## orthorhombic ordered Hf0.25Ti0.75N [Cmmm], dilute Se impurity
r2SCAN meta-GGA results
heat of solution of Se on N's site: 1.72 eV
heat of solution of Se on N's site at saturation: 3.59 eV
change of volume by one atom of Se on N's site: 15.3 Å³